DFT results

Within LDA on r2SCAN+rVV10 geometries, a freestanding (-111)-oriented monoclinic ZrO2 (P21/c) thin film with a thickness of 6 cation layers (2 H2O adsorbed per face, 2 Gd for Zr and 1 O vacancy per 44 Å² cell, dopants in the middle layers) (remark: not checked against measurements) is found to have a solution energy (taking up bixbyite Gd2O3 and giving off monoclinic ZrO2) of 0.560 eV per Gd.